DFT results

| compound | case | functional | remark | ω_max of the defect (harmonic, host fixed) [cm^-1] | atoms-in-molecules (AIM) charge on that chlorine atom [e] |
|---|---|---|---|---|---|
| substitutional Cl on the O site in amorphous Ga-Zn-O (Ga:Zn = 1:1) | charge +1, as a chloride ion, with Cl bonded to Ga at 2.23 Å, Ga at 2.37 Å | r2SCAN meta-GGA | a learned potential made the glass | 299 | -0.58 |